Task: estimate the PBEsol on rescaled r²SCAN geometries result for one P atom captured by the Ni monovacancy in trinickel silicide (No. 221) (P coordinated by 11 Ni and 1 Si, one Si displaced from its lattice site onto the Ni sublattice) (remark: not checked against measurements; the small cell strains the interstitial, raising its energy).
Answer: binding energy of interstitial P to the vacancy (positive if they attract, without zero-point energy) 4.28 eV and binding energy of interstitial P to the vacancy (positive if they attract, with zero-point energy from r2SCAN) 4.31 eV